harmonic transition-state theory on optB88-vdW//rev-vdW-DF2 predicts that the reaction MoCp(NO)* → Mo(Cp)* + NO* on Mo(110) (remark: the same calculation in rev-vdW-DF2 missed its lab check on barriers; an adsorbate's ring lies on the surface, and has nearly left its metal; only an estimate, as no saddle converged) has a lg(k_rev/s⁻¹) at 300 °C, site-normalised, unit coverages of 6.9.

harmonic transition-state theory on RPBE//rev-vdW-DF2 predicts that the reaction O2* → 2 O* on Rh(211) precovered with 2.8 CH2CHCH2 per nm² (1.07 nm² cell) (remark: the layer rearranges into a higher form than its reference, and a lower one may exist) has a lg(k_rev/s⁻¹) at 300 °C, site-normalised, unit coverages of -3.9.

harmonic transition-state theory on r2SCAN+rVV10//rev-vdW-DF2 gives I loss from SiH2I2* to give SiH2I* and I* on the Si-terminated (10-12) facet of NbSi2 already carrying 16.3 F adatoms per nm² (in-plane cell area 1.53 nm²) (remark: the same calculation in rev-vdW-DF2 missed its lab check on clean surfaces' barriers; the surface itself rearranges; the layer rearranges into a higher form than its reference, and a lower one may exist; an adsorbed state may be short-lived; the layer has a lower arrangement that the search missed; may include a further rebuilding of the surface; only an estimate, as no saddle converged) a lg(k_rev/s⁻¹) at 300 °C, site-normalised, unit coverages of 2.3.

harmonic transition-state theory on RPBE//rev-vdW-DF2 predicts that the Si3H8* → SiH3SiH2SiH2* + H* step on Si-terminated CoSi2(111) at a CH2CHCH2 precoverage of 6.3 nm⁻² (in-plane cell area 1.12 nm²) (remark: the surface itself rearranges; the layer rearranges into a higher form than its reference, and a lower one may exist; an adsorbed state may be short-lived; the barrier may be too high, as the path starts above the reactants' lowest state; the search may have missed a lower arrangement of the layer; a lower path may have been missed; only an estimate, as no saddle converged) has a lg(k_rev/s⁻¹) at 300 °C, site-normalised, unit coverages of 13.1.

harmonic transition-state theory on rev-vdW-DF2 gives the decomposition of Si2H6* to SiH3SiH2* + H* over silicon-terminated tetragonal MoSi2(112) with preadsorbed iodine (5.6 atoms/nm²) (in-plane cell area 1.24 nm²) (remark: this method missed its lab check on clean surfaces' barriers; the surface itself rearranges; the layer rearranges into a higher form than its reference, and a lower one may exist; the barrier may be far too high, as the path may not begin at the reactant's lowest pose; the search may have missed a lower arrangement of the layer) a lg(k_rev/s⁻¹) at 300 °C, site-normalised, unit coverages of 5.6.

harmonic transition-state theory on r2SCAN+rVV10//rev-vdW-DF2 predicts that the reaction Al(CH3CH(CH2)CH3)3Cl* + Cu* → Al(CH3CH(CH2)CH3)2Cl* + Cu(CH3CH(CH2)CH3)* on Al/Cu-terminated θ-CuAl2(101) (remark: the same calculation in rev-vdW-DF2 missed its lab check on barriers; a bond is so stretched that an adsorbate may be little more than its pieces; only an estimate, as no saddle converged) has a lg(k_rev/s⁻¹) at 300 °C, site-normalised, unit coverages of 0.6.

harmonic transition-state theory on optB88-vdW//rev-vdW-DF2 gives dissociation of adsorbed O2 into 2 adsorbed O on Ru(10-15) precovered with 1.2 2,4-dimethylpentadienyl per nm² (1.69 nm² cell, dmpd: 2,4-dimethylpentadienyl) (remark: the same calculation in rev-vdW-DF2 missed its lab check on clean surfaces' barriers) a lg(k_rev/s⁻¹) at 300 °C, site-normalised, unit coverages of -17.0.

harmonic transition-state theory on rev-vdW-DF2 gives the reaction Al(CH3)3* → Al(CH3)2* + CH3* on Al-terminated RuAl(100) precovered with 1.9 dmbd per nm² (1.61 nm² cell, dmbd: 2,3-dimethylbutadiene) (remark: this method missed its lab check on clean surfaces' barriers; the program warned about an electronic state) a lg(k_rev/s⁻¹) at 300 °C, site-normalised, unit coverages of 1.7.